First-principles data

Within DD-RSH-CAM, Ti on the C site in 3C-SiC (space group F-43m, #216) (remark: less sure for a partly filled d or f shell; a charge may not be stable; this method missed its lab check) is found to have an ε(3+/2+) − Ev of 0.26 eV and an Ec − ε(3+/2+) of 2.18 eV.
An aluminum–oxygen divacancy in rhombohedral LaAlO3 (space group R-3c, #167) (lowest-energy structure taken separately for each charge) was studied in HSE06 (remark: not checked against measurements), where its ε(-/2-) − Ev equals 4.28 eV.
Within G0W0@r2SCAN + r2SCAN+rVV10 relaxation energies, the P interstitial in monoclinic As2Se3 (space group P2_1/c, #14) (remark: a lower state may be missing; a charge may not be stable; not converged with the cell's size; not checked against measurements) is found to have an ε(+/0) − Ev of 0.90 eV and an ε(0/-) − Ev of 0.92 eV.
Ge on the Li site in ferroelectric LiTaO3 (space group R3c, #161) was studied in HSE06 (remark: the host's gap is unsure), where its ε(3+/+) − Ev equals 4.02 eV and its Ec − ε(3+/+) equals 1.47 eV.